First-principles data

Crystal & Space group & Case & Functional & Remark & Result \\
\hline
monoclinic HfO$_{2}$ & - & Sr–N complex (Sr$_{\mathrm{Hf}}$–N$_{\mathrm{O}}$) & HSE06 hybrid DFT & the host may rearrange around N_O–Sr_Hf(+4); N_O–Sr_Hf(+4) may not be converged; shallow levels aren't counted & highest stable charge 4 e \\
diamond cubic Si & Fd-3m & Bi on Si's site next to a vacancy of Si & HSE06 hybrid DFT & shallow levels aren't counted & highest stable charge 1 e; lowest stable charge -1 e \\
corundum (Al$_{2}$O$_{3}$) & - & Zr–Ti complex (Zr$_{\mathrm{Al}}$–Ti$_{\mathrm{Al}}$) & HSE06 hybrid DFT & shallow levels aren't counted & highest stable charge 2 e; lowest stable charge -2 e \\
wurtzite GaN & P63mc & Be on Ga's site next to a vacancy of Ga & HSE06 hybrid DFT & Be_Ga–v_Ga(+2) can rearrange into a lower defect; the host may rearrange around Be_Ga–v_Ga(+2); Be_Ga–v_Ga can rearrange into a lower defect; shallow levels aren't counted & highest stable charge 2 e \\